{"compound": "H_i close to the Si(001)–Si2N2O boundary", "system": "on the a-Si2N2O side, 0.8 Å from interface 1, bonds to Si: 1 at charge +1, 1 at charge -1", "method": "HSE06", "remark": "one site in one model", "integrated spin density in charge state -1 [Bohr magnetons]": 0.00, "shortest bond length of the H atom, to Si, charge state -1 [Å]": 1.486, "IAO charge of the H atom, charge state -1 [e]": -0.22}
{"compound": "tantalum nitride Ta4N5", "space_group": "I4/m", "system": "interstitial potassium diffusion", "method": "PBEsol on r2SCAN geometries", "remark": "not checked against measurements", "barrier to long-range 3D migration [eV]": 5.63, "highest saddle-point energy along the K diffusion path relative to bulk K [eV]": 9.64}
{"compound": "lutetium-doped Hf0.5Zr0.5O2 in the polar Pca2_1 phase, Lu on 6.25% of cation sites with compensating V_O on 1.56% of O sites", "system": "(111) film, 0% biaxial strain, one Hf15Zr15Lu2O63 SQS, lowest-barrier unconstrained switching path found, 32 f.u.", "method": "HSE06 on r2SCAN+rVV10 geometries", "theoretical VBM–CBM gap (at the transition state) [eV]": 5.4}
{"compound": "aqueous-phase hydrolysis of the Ti-O linkage by H3O⁺ in the Ti(OH)3-OTi(OH)3 cluster representing TiO2", "system": "reactants plus 2 explicit H2O, etchant conc. 1 M, hydrolysis route", "method": "ωB97M-V/SMD//B3LYP-D4", "remark": "this method missed its lab check; the metal has fewer neighbors than in many solids, so may react far more easily than its film; the metal may hold too few waters; ωB97M-V's barriers on metals are below measured ones; forms with a further bridge, which can be much lower, were left out", "gas-phase electronic contribution to the activation free energy at 25 °C [kJ/mol]": 21.3, "implicit solvation contribution to the free energy barrier at 25 °C [kJ/mol]": 15.3, "zero-point component ΔE_ZPE of the Gibbs activation energy at 25 °C [kJ/mol]": -6.3, "finite-temperature enthalpy correction to the Gibbs free energy barrier (without ZPVE) at 25 °C [kJ/mol]": -1.2, "−TΔS contribution to ΔG‡ at 25 °C [kJ/mol]": 2.7}
{"compound": "alpha-Al2O3", "space_group": "R-3c", "system": "La_Al-Zr_Al pair, charge 0, spin 1/2, about C3 symmetry, nucleus: Zr with 6 O at 2.08 to 2.13 Å, part of the defect and with the most spin", "method": "PBEsol on HSE06 geometries", "site spin magnetisation (Voronoi-cell integration) [electrons]": 0.551}
{"compound": "zirconium nitride ZrN", "space_group": "Fm-3m", "system": "vacancy-mediated migration of iron, Zr-site species + V_Zr pair, chemical-potential range cut off by elemental precipitation or spontaneous vacancies, stability against other compounds not imposed", "method": "RPBE on r2SCAN geometries", "remark": "the same calculation in r2SCAN missed its lab check; diffusion in real samples may be far faster", "Ea for diffusion, equilibrium cv, Zr-rich [eV]": 4.60, "Ea for diffusion, equilibrium cv, N-rich [eV]": 2.63}
{"compound": "Ir(111) with fcc-site O at one-quarter-monolayer coverage in a (2×2) arrangement", "system": "band of the C-H stretch of CH bonded to two C and Pt (3 modes per cell) at the reacting site after the step Pt(MeCp)Me3 → C9H15Pt* + H* (Pt(MeCp)Me3 dissociates at a C-H bond of the ring's methyl), cell covering 1.0 square nanometres", "method": "rev-vdW-DF2", "remark": "not checked against measurements; the product may have lower forms", "IR intensity per cell from the dynamic dipole normal to the surface [km/mol]": 0.3}
{"compound": "Mo vacancy near the interface of amorphous SiO2 on monolayer MoS2", "system": "in monolayer MoS2, 3.1 Å from interface 1, coordinated by 6 S", "method": "HSE06+D3(BJ)", "remark": "one site in one model; the carrier is trapped on other atoms nearby; a broken-symmetry spin state", "integrated spin density in charge state -2 [Bohr magnetons]": 0.00, "minimum sulfur–sulfur separation across the vacancy in the -2 charge state [Å]": 2.02, "max. Hirshfeld spin per atom (Mo, q = -2) [Bohr magnetons]": -0.26}
{"compound": "In-Ga-O in the amorphous phase (In:Ga at. ratio 1:1)", "system": "O atom (bonded to 2 In and 1 Ga; 2.69 Å from the defect) at interstitial H (charge -1; as H on metal; nearest metals In at 1.8 Å, In at 2.2 Å, In at 2.5 Å, Ga at 3.0 Å and Ga at 3.2 Å)", "method": "HSE06 on r2SCAN geometries", "remark": "such values missed their lab check; a learned potential made the glass; usually not the lowest form at this charge", "¹⁷O C_Q [MHz]": -3.38}
{"compound": "aqueous conversion of [Ce(C4H4O5)(H2O)6]⁺ (tricapped trigonal prismatic, doublet, ligand bound by 1 alcohol OH and 2 carboxyl O, protonated at coordinated alcohol O) to [Ce(C4H4O5)(H2O)6]⁺ (square antiprismatic, doublet, ligand bound by 2 carboxyl O, protonated at alcohol O)", "system": "ligand, in any protonation state: L-malate", "method": "r2SCAN-D4/SMD//B3LYP-D4 with no outer waters", "remark": "not checked against measurements; Ce's f orbital was held fixed, which can move it by several kJ/mol", "standard Gibbs free energy change at 25 °C [kJ/mol]": 5.9}
{"compound": "H-decorated O vacancy near the interface of amorphous La2O3 on amorphous SiO2", "system": "distance from interface 1 into the amorphous La2O3: 0.5 Å", "method": "HISS", "remark": "one site in one model; a metastable level in HSE06; the passivant doesn't stay bonded at the defect; includes a wider rearrangement of the stack; an unsure charge correction; the same calculation in HSE06 missed its lab check", "Et − Ev (+2/+1), a-La2O3 [eV]": 2.18}
{"compound": "zinc-blende GaAs", "space_group": "F-43m", "system": "Ag_Ga, charge -1, spin 1/2, about C1 symmetry, nucleus: As with 4 Ga at 2.45 to 2.47 Å, 3.95 Å from the atom with the most spin", "method": "HSE06", "remark": "sensitive to the k-mesh; the isotropic part lacks core polarization; in a test radical the isotropic part was over 25% off the all-electron value", "⁷⁵As hyperfine principal component A1 (ordered by increasing magnitude) [MHz]": 5.09, "arsenic-75 hyperfine tensor eigenvalue with the middle absolute value [MHz]": 5.88, "arsenic-75 hyperfine tensor eigenvalue with the largest absolute value [MHz]": 51.9}
{"compound": "polar orthorhombic (Pca21) Hf0.5Zr0.5O2 with N on 3.12% of the anion sites and compensating vacancies on 1.56% of the O sites", "system": "biaxially strained (-2%) (001) film, single Hf16Zr16O61N2 SQS, coherent polarization reversal through the tetragonal structure", "method": "r2SCAN+rVV10", "remark": "this method missed its lab check; real films switch at far lower fields", "forward-switching intrinsic Ec, from the steepest gradient of the energy–polarization path [MV/cm]": 13.0, "intrinsic Ec from the steepest slope of the path (backward) [MV/cm]": 9.7}
{"compound": "aqueous wet-etch step in which water breaks the Si-F bond of the post-halogen-etch silicon model cluster Si(SiH3)3-F", "system": "associative pathway in pure water, 6 extra explicit H2O", "method": "LC-ωPBE-D3(BJ)/SMD//B3LYP-D4", "remark": "this method missed its lab check", "free energy of the adduct intermediate relative to the isolated reactants at 25 °C [kJ/mol]": 51.1}
{"compound": "Cd-doped layered hexagonal ZnO (8.33% of cation sites, layers held flat)", "system": "in-plane cell vectors of the wurtzite phase's (0001) plane scaled by -1% biaxial strain, one special quasi-random Zn44Cd4O48 cell", "method": "r2SCAN+rVV10", "volume per cation site [Å^3]": 21.55, "c/a": 1.485, "mean biaxial stress (tension positive) [GPa]": -18.5}
{"compound": "P21/c ZrO2 with 3.12% of the cations replaced by La and 3.12% by V", "system": "cell and ions relaxed to zero stress, single Zr30LaVO64 SQS cell", "method": "r2SCAN+rVV10", "effective coordination number of O": 3.3, "mean bond length around O [Å]": 2.126}
{"compound": "hydroxylated w-ZnO(0001) with a bridging OH coverage of 5.6 nm⁻²", "system": "F atom (bonded to Mo, and to Zn of the surface) of intact adsorbed MoF6, surface coverage 0.92 nm⁻²", "method": "r2SCAN on r2SCAN+rVV10 geometries", "remark": "the slab has an unscreened polarization field; partly dissociated, with a bond stretched by over 18%; a bond of the surface opens", "ground-state Bader charge of F [e]": -0.73, "Q_Bader of F (final state, incl. core-hole charge) [e]": -0.04, "change in adsorbate Bader electron population from the ground state to the core-hole state (overestimates electron transfer)": 0.17}
{"compound": "α-quartz SiO2", "system": "C_O-Cu_i pair, total magnetic moment 1 μB for q = 0 and 0 μB for q = -1, metastable configuration at q = 0", "method": "r2SCAN", "remark": "such values missed their lab check", "relaxation energy in charge state 0, from the equilibrium geometry of charge state -1 [eV]": 1.10, "relaxation energy in charge state -1, from the equilibrium geometry of charge state 0 [eV]": 1.21}
{"compound": "P", "space_group": "Cmce", "system": "brittle cleavage parallel to the (001) crystallographic plane, black phosphorus structure, a < c < b", "method": "r2SCAN+rVV10", "remark": "this method missed its lab check; leaves out plastic flow and lattice trapping", "Griffith K_Ic for the least tough crack-front direction [MPa m^0.5]": 0.152, "Griffith fracture toughness K_Ic (max. over crack front orientations) [MPa m^0.5]": 0.288}
{"compound": "clean m-HfO2(001)", "system": "surface Hf atom (bonded to 4 O and 2 H; 0.9 Å below the adsorbate-free surface's top heavy atom) beside reacted SiH3(NiPr2) (split into C6H16NSi (on Hf and O) and H (on Hf)), surface coverage 0.95 nm⁻²", "method": "r2SCAN ΔSCF on r2SCAN+rVV10 geometries", "remark": "its lab check passed, but had no case like this; the surface is metastable, as it has a lower form; its calibration, in a metal, may not carry over; other products may be lower; less sure for a transition metal in a compound", "EB(Hf 4f7/2) (adsorbate-free surface E_vac = 0, calibrated to one experimental line) [eV]": 21.97}
{"compound": "substitutional Zn on the Zr site in amorphous ZrB2", "system": "unweighted average over sites", "method": "RPBE on r2SCAN geometries", "remark": "not checked against measurements; a learned potential made the glass; some hops differ from the host atom's; only 1 site gave a value; sites were chosen for an easy hop of the host's atom", "difference in vacancy-mediated diffusion activation energy from Zr self-diffusion, taken as barrier difference less vacancy binding energy [eV]": -0.48}
{"compound": "M-phase (P21/c) HfO2 (001) film with 6 layers of metal ions and vacuum on both sides", "system": "(2×1) surface supercell, unpassivated, 1 Be_Hf + 1 V_O per 53 Å², dopants in the central layers", "method": "r2SCAN+rVV10", "remark": "not checked against measurements; the doped film is only metastable", "mean Δ bond vector, doped vs undoped, cation layer 1 from the surface, symmetrized over both faces [Å]": 0.09, "mean Δ bond vector, doped vs undoped, cation layer 2 from the surface, symmetrized over both faces [Å]": 0.20, "mean Δ bond vector, doped vs undoped, cation layer 3 from the surface, symmetrized over both faces [Å]": 0.29}
{"compound": "interstitial O near the orthorhombic HfO2(100)/amorphous SiO2 interface", "system": "located 0.5 Å from interface 1 within a-SiO2, at q = +1 bonded to 1 Hf + 1 O, at q = -2 bonded to 1 Hf + 1 Si", "method": "HSE06", "remark": "one site in one model; a metastable level; this method missed its lab check; includes rebonding", "vertical trap level above EV of orthorhombic HfO2 for charge -1 to -2 [eV]": 3.93, "E_relax after vertical transition (-1 → -2) [eV]": 2.39, "total mass-weighted displacement, -1/-2 [amu^½ Å]": 6.1}
{"compound": "bare Rh(111) slab", "system": "C atom (in C2H5; bonded to 2 H and C, and to Rh of the surface; one of 2 alike) of the adsorbed product of the step ZnEt* → Zn* + Et* (earlier: ZnEt2 dissociates at its bond to Et), surface coverage 1.01 nm⁻²", "method": "r2SCAN+rVV10", "remark": "the product may have lower forms", "C-H bond distance [Å]": 1.10, "length of the C–C bond [Å]": 1.51, "C–Rh(surf) bond length [Å]": 2.08, "z − z(top heavy atom of the adsorbate-free surface) [Å]": 2.2}
{"compound": "free-standing ML h-BN containing the Sb_B–H adatom complex", "method": "HSE06", "remark": "such sites, shapes and spins missed their lab check", "d_min(Sb–N) in charge state 0 [Å]": 2.04, "net Bader charge of Sb in the 0 charge state [e]": 1.15, "d_min(H–N) in charge state 0 [Å]": 1.01, "net Bader charge of H in the 0 charge state [e]": 0.42, "spin magnetic moment per supercell, charge state -1 [Bohr magnetons]": 0.0, "d_min(Sb–N) in charge state -1 [Å]": 2.12}
{"compound": "In-Ga-Zn oxide (amorphous, 3:2:1 metal atomic ratio)", "system": "In atom (with a share of the trapped electrons; neighbours O at 2.12, 2.18, 2.20 and 2.32 Å; nearest metal Ga at 2.68 Å; 2.12 Å from the defect) at an O vacancy (charge 0; the missing O was bonded to 2 In, 1 Ga and 1 Zn; nearest metals Ga at 1.5 Å, In at 2.1 Å, In at 2.6 Å, Zn at 2.9 Å and Zn at 3.0 Å)", "method": "r2SCAN", "remark": "not checked against measurements; a learned potential made the glass; with the core hole its sign may differ", "In 1s binding energy shift without final-state effects, relative to the In average in the defect-free film [eV]": 0.12, "change in the atom's initial-state In 1s binding energy on introducing the defect [eV]": -0.04}
{"compound": "interstitial O near the SiO2/Si(001) interface under 1.5% biaxial tensile strain", "system": "8.3 Å into the Si from interface 1, bonded to 2 Si at charge 0, Fermi level at the VBM of Si, against O2 molecules", "method": "HSE06", "remark": "one site in one model; not checked against measurements", "formation energy for a defect charge of 0 [eV]": -2.87}
{"compound": "splitting of surface-bound HCOOH into surface-bound HCOO and one hydrogen adatom on ruthenium (0001) precovered with methylcyclopentadienyl at an areal density of 1.9 nm⁻²", "system": "1.59 nm² of surface per periodic cell", "method": "RPBE//rev-vdW-DF2", "remark": "any barrier to entering the layer is left out", "saddle-point energy with respect to the gaseous reactant [eV]": 0.16}
{"compound": "monoclinic ZrO2", "space_group": "P21/c", "system": "Al on Zr's site next to Ta on Zr's site, charge -1, spin 1/2, about C1 symmetry, nucleus: Zr with 7 O at 2.06 to 2.34 Å, 3.24 Å from the atom with the most spin", "method": "r2SCAN on HSE06 geometries", "remark": "hardly checked against measurements for such a metal; the isotropic part lacks core polarization; in a test radical the isotropic part was over 25% off the all-electron value", "b(⁹¹Zr) (axial hf coupling, A∥ = a + 2b) [MHz]": 2.46}
{"compound": "O interstitial near the amorphous HfO2/amorphous In2O3 interface", "system": "2.3 Å inside amorphous In2O3 from interface 2, 1×In + 1×O bonding in charge state +2, 3×In in charge state -2, Fermi level at VBM(a-In2O3), μ referenced to gas-phase O2", "method": "HISS", "remark": "one site in one model; not converged with the cell's size; not checked against measurements", "formation energy for a defect charge of +2 [eV]": -2.34, "formation energy for a defect charge of +1 [eV]": -0.79}
{"compound": "bare W(110) slab", "system": "surface W atom (bonded to 10 W, and to N of the adsorbate; level with the adsorbate-free surface's top heavy atom; one of 2 alike) beside the adsorbed product of the step N2H4 → NHNH2* + H* (N2H4 dissociates at a bond to H), surface coverage 0.88 nm⁻²", "method": "r2SCAN on r2SCAN+rVV10 geometries", "remark": "the product may have lower forms", "ground-state Bader charge of W [e]": 0.26, "Q_Bader of W (final state, incl. core-hole charge) [e]": -0.32, "initial-state ΔBE(W 4f7/2) range across like atoms (max − min) [eV]": 0.08}
{"compound": "bare C54-phase TiSi2(001)", "system": "O atom (bonded to Mo, and to Ti of the surface) of intact adsorbed MoOCl4, surface coverage 0.64 nm⁻²", "method": "r2SCAN+rVV10", "remark": "the thin slab distorts; the surface is metastable, as it has a lower form; partly dissociated, with a bond stretched by over 18%; at best metastable, as a reacted form is lower", "O-Mo bond distance [Å]": 1.97, "O–Ti(surf) bond length [Å]": 1.77, "z − z(top heavy atom of the adsorbate-free surface) [Å]": 1.9}